Calculated properties

We ran r2SCAN+rVV10 on one CO2 molecule in p-OSG (SiCOH) with 2 CH3 per 3 Si (cell composition Si27C18O45H54) (remark: not checked against measurements; the glass is a bond-switching model) and found that its dissolution energy at the most favourable site (referenced to the free gas, negative for binding, 5-cell median) is -0.41 eV and its dissolution energy at the most favorable site including zero-point energy (referenced to the free gas, negative for binding, median across 5 cells) is -0.39 eV.

We ran r2SCAN on r2SCAN+rVV10 geometries on one CO2 molecule in amorphous phosphosilicate with a 1:8 phosphorus-to-silicon atom ratio (represented by Si32P4O74) (remark: not checked against measurements; the glass is a bond-switching model) and found that its dissolution energy at the most favourable site (referenced to the free gas, negative for binding, 5-cell median) is -0.18 eV.

When one Xe atom in hydrogenated amorphous carbon (a-C:H) with 36% H (modelled as C96H54) is calculated with rev-vdW-DF2 on r2SCAN+rVV10 geometries (remark: not checked against measurements; the glass is a bond-switching model), the dissolution energy at the most favourable site (referenced to the free gas, negative for binding, 5-cell median) is -0.17 eV.

When one H2O molecule in hydrogenated amorphous silicon carbonitride (SiCN:H) with 21% H (modelled as Si46N32C26H28) is calculated with rev-vdW-DF2 on r2SCAN+rVV10 geometries (remark: not checked against measurements; the glass is a bond-switching model; for the intact gas, which may also react with the glass), the dissolution energy at the most favourable site (referenced to the free gas, negative for binding, 5-cell median) is -0.72 eV.

When one Ar atom in Si28B6P4O75 glass (a borophosphosilicate with Si, B and P in the atomic proportions 14:3:2) is calculated with PBE0-D3(BJ) on r2SCAN+rVV10 geometries (remark: not checked against measurements; the glass is a bond-switching model), the dissolution energy at the most favourable site (referenced to the free gas, negative for binding, 5-cell median) is -0.18 eV.

We ran r2SCAN+rVV10 on one HF molecule in densified amorphous SiO2 (remark: not checked against measurements; the glass is a bond-switching model) and found that its dissolution energy at the most favourable site (referenced to the free gas, negative for binding, 5-cell median) is -0.49 eV and its dissolution energy at the most favorable site including zero-point energy (referenced to the free gas, negative for binding, median across 5 cells) is -0.41 eV.

When one N2 molecule in amorphous Si4O5N2 is calculated with rev-vdW-DF2 on r2SCAN+rVV10 geometries (remark: not checked against measurements; a learned potential made the glass), the dissolution energy at the most favourable site (referenced to the free gas, negative for binding, 5-cell median) is -0.04 eV.

We ran r2SCAN on r2SCAN+rVV10 geometries on one Cl2 molecule in hydrogenated amorphous silicon carbonitride (SiCN:H) with 39% H (modelled as Si36N22C28H54) (remark: not checked against measurements; the glass is a bond-switching model; for the intact gas, which may also react with the glass; in some cells the gas is partly an ion, which semilocal DFT favours) and found that its dissolution energy at the most favourable site (referenced to the free gas, negative for binding, 5-cell median) is -0.04 eV.

When one NH3 molecule in amorphous SiBCN network in which 8% of the atoms are hydrogen (simulation cell Si28B24N54C8H10) is calculated with rev-vdW-DF2 on r2SCAN+rVV10 geometries (remark: not checked against measurements; the glass is a bond-switching model; for the intact gas, which may also react with the glass; in some cells counted from a lower form of the glass), the dissolution energy at the most favourable site (referenced to the free gas, negative for binding, 5-cell median) is -1.32 eV.

When one HF molecule in a-BN with sp² hybridization is calculated with r2SCAN+rVV10 (remark: not checked against measurements; the glass is a bond-switching model; for the intact gas, which may also react with the glass), the dissolution energy at the most favourable site (referenced to the free gas, negative for binding, 5-cell median) is -0.66 eV and the dissolution energy at the most favorable site including zero-point energy (referenced to the free gas, negative for binding, median across 5 cells) is -0.60 eV.

We ran r2SCAN+rVV10 on one HCl molecule in hydrogenated amorphous silicon-carbon alloy (a-SiC:H) with 42 at.% H (model composition Si40C44H60) (remark: not checked against measurements; the glass is a bond-switching model; for the intact gas, which may also react with the glass) and found that its dissolution energy at the most favourable site (referenced to the free gas, negative for binding, 5-cell median) is -0.20 eV and its dissolution energy at the most favorable site including zero-point energy (referenced to the free gas, negative for binding, median across 5 cells) is -0.16 eV.

When one CO2 molecule in organosilicate glass (SiCOH) with one methyl group to each Si (modelled as Si22C22O33H66) is calculated with r2SCAN+rVV10 (remark: not checked against measurements; the glass is a bond-switching model), the dissolution energy at the most favourable site (referenced to the free gas, negative for binding, 5-cell median) is -0.40 eV and the dissolution energy at the most favorable site including zero-point energy (referenced to the free gas, negative for binding, median across 5 cells) is -0.37 eV.

We ran PBE0-D3(BJ) on r2SCAN+rVV10 geometries on one Ne atom in amorphous hydrogenated silicon nitride (SiN:H) with 20 atomic percent hydrogen (simulation cell Si44N62H26) (remark: not checked against measurements; the glass is a bond-switching model) and found that its dissolution energy at the most favourable site (referenced to the free gas, negative for binding, 5-cell median) is 0.03 eV.

We ran PBE0-D3(BJ) on r2SCAN+rVV10 geometries on one Ne atom in silicon (amorphous, hydrogenated, 10 at.% H, cell formula H12Si108) (remark: not checked against measurements; a learned potential made the glass) and found that its dissolution energy at the most favourable site (referenced to the free gas, negative for binding, 5-cell median) is 0.03 eV.

When one H2 molecule in amorphous SiO2 network averaging 1/6 OH group per Si atom (model stoichiometry Si36O75H6) is calculated with r2SCAN+rVV10 (remark: not checked against measurements; the glass is a bond-switching model), the dissolution energy at the most favourable site (referenced to the free gas, negative for binding, 5-cell median) is -0.13 eV and the dissolution energy at the most favorable site including zero-point energy (referenced to the free gas, negative for binding, median across 5 cells) is -0.08 eV.

When one H2 molecule in Si32C16O48H32 model of organosilicate glass (SiCOH) in which one bridge in four is CH2 is calculated with rev-vdW-DF2 on r2SCAN+rVV10 geometries (remark: not checked against measurements; the glass is a bond-switching model), the dissolution energy at the most favourable site (referenced to the free gas, negative for binding, 5-cell median) is -0.13 eV.